Computed values

At the r2SCAN level, Sc$_2$Bi in I4/mmm shows a L* of 67, an a* value of 1, a colour coordinate b* of -6 and a chroma (C*$_{ab}$) of 6.
According to r2SCAN, Mg$_3$Rh$_2$Ag in Cmmm has a R at λ = 450 nm of 50 %, a R at λ = 550 nm of 60 %, a R at λ = 633 nm of 63 % and a R at λ = 650 nm of 64 %.